Calculated properties

Within PBEsol ΔSCF on r²SCAN geometries, a substitutional Sb dopant complexed with interstitial H in Ge (at the measured lattice, charge 0, atom: Sb with 4 Ge at 2.62 to 3.03 Å, part of the defect) (remark: such values missed their lab check, which had only other elements; one k-point can split like atoms by about 0.3 eV) is found to have a Sb 3d core-level binding energy shift relative to substitutional Sb on the Ge site in charge state +1 of -0.72 eV.

A missing Ga atom complexed with interstitial H in GaSb (charge -2, atom: Sb with 3 Ga at 2.63 to 2.64 Å, 2.3 Å from the defect) was studied in HSE06 ΔSCF on r²SCAN geometries (remark: such values missed their lab check, which had only other elements; one k-point can split like atoms by about 0.3 eV), where its Sb 3d core-level shift relative to the perfect crystal equals -0.94 eV.